DFT results

an O vacancy with added 2 H near the interface of amorphous SiO2 on amorphous InGaZnO4 (model 2), 5.7 Å into the amorphous SiO2 from interface 1 by TASK (remark: one site in one model; a metastable level in HSE06; the passivant doesn't stay bonded at the defect; includes a wider rearrangement of the stack; its depth differs with its charge; the same calculation in HSE06 missed its lab check) => defect level (+4/+2) above E_V of a-InGaZnO4 1.38 eV